Simulation summary

Formula & Space group & Case & Theory & Computed bandgap energy [eV] \\
\hline
Fr$_4$Au$_4$Se$_3$S & Imm2, No. 44 & pressure: 4.5 GPa & DD-RSH-CAM+SOC & 2.89 \\